Task: estimate the GGA-PBEsol result for the (100) facet of MgAg$_{3}$ (I4/mmm) (10.2 Å thin film).
Answer: mean distance to the nearest neighbour 2.841 Å, distance between the film's outermost nuclei 8.184 Å and shortest distance between two atoms 2.825 Å

Task: estimate the GGA-PBEsol result for the (11-20) surface of TaNbCN (R3m) (7.8 Å film).
Answer: mean distance to the nearest neighbour 2.093 Å, distance between the film's outermost nuclei 6.332 Å and shortest distance between two atoms 2.055 Å

Task: estimate the GGA-PBEsol result for the (001) facet of PdSe$_{2}$ (Pa$\bar{3}$) (9.3 Å thin film).
Answer: mean distance to the nearest neighbour 2.453 Å, distance between the film's outermost nuclei 7.706 Å and shortest distance between two atoms 2.393 Å

Task: estimate the GGA-PBE result for the (110) facet of NbRu$_{2}$Al (Fm$\bar{3}$m) (6.6 Å thin film).
Answer: mean distance to the nearest neighbour 2.610 Å, distance between the film's outermost nuclei 4.607 Å and shortest distance between two atoms 2.571 Å

Task: estimate the GGA-PBEsol result for the (11$\bar{2}$0) facet of ordered Cd$_{0.5}$Zn$_{0.5}$S (P3m1) (9.8 Å thin film).
Answer: mean distance to the nearest neighbour 2.360 Å, distance between the film's outermost nuclei 8.685 Å and shortest distance between two atoms 2.231 Å

Task: estimate the r2SCAN+D3(BJ) result for a two-dimensional crystal of Sb$_{2}$S$_{3}$ (R$\bar{3}$m) (N = 2 layers).
Answer: mean distance to the nearest neighbour 2.701 Å, height between the outermost atoms 15.78 Å and mean spacing of the layers 9.299 Å

Q: What does GGA-PBEsol give for a (111) film of CuNi3 (about 8 Å thick, with Co for the outermost Cu)?
A: The mean distance to the nearest neighbour is 2.413 Å, the height between the outermost atoms is 5.985 Å and the distance from a replaced site to the nearest atom of the rest of the film is 2.385 Å.

Q: What does GGA-PBEsol give for the (11-20) surface of NiPt (R-3m) (6.7 Å film)?
A: The mean distance to the nearest neighbour is 2.506 Å, the distance between the film's outermost nuclei is 5.225 Å and the shortest distance between two atoms is 2.434 Å.

Task: estimate the PBE+D3(BJ) result for a two-dimensional crystal of NbSn$_{2}$Se$_{6}$ (C2/m) (1 ML).
Answer: mean distance to the nearest neighbour 2.647 Å, height between the outermost atoms 3.280 Å, lattice constant a 3.682 Å and lattice constant b 20.19 Å

Q: What does GGA-PBE give for the (10$\bar{1}$0) facet of MnNbP$_{2}$ (P$\bar{3}$m1) (11.5 Å thin film)?
A: The mean distance to the nearest neighbour is 2.389 Å, the distance between the film's outermost nuclei is 10.80 Å and the shortest distance between two atoms is 2.341 Å.

Q: What does GGA-PBEsol give for the (11$\bar{2}$0) facet of ZrTiVN$_{3}$ (P3m1) (4.6 Å thin film)?
A: The mean distance to the nearest neighbour is 2.024 Å, the distance between the film's outermost nuclei is 3.073 Å and the shortest distance between two atoms is 1.952 Å.

Q: What does GGA-PBE give for the (010) surface of Pt2Mo-type VNi2 (Immm) (8.9 Å film)?
A: The mean distance to the nearest neighbour is 2.491 Å, the distance between the film's outermost nuclei is 7.133 Å and the shortest distance between two atoms is 2.456 Å.